Computed values

CuAuZnGeSe₄ [I-4] | HSE06 | computed bandgap energy: 0.71 eV
W-Ta-Mo compound WTa₂Mo₆ [P-31m] | PBEsol | computed bandgap energy: 0.00 eV
strontium magnesium selenide (SrMg₂Se₃) [Immm], cell parameters taken from CaMg₂Se₃ | DD-r2SCANH | computed bandgap energy: 3.69 eV
scandium platinum bismuth antimonide (Sc₄Pt₄BiSb₃) [P-43m] | SCAN | computed bandgap energy: 0.29 eV